Computed values

AgAlTe2 (I-42d), Bi substituting for Al, 1 in 8 by LDA (remark: doubtful: it includes the strain energy of another functional's geometry) -> substitution energy 1.67 eV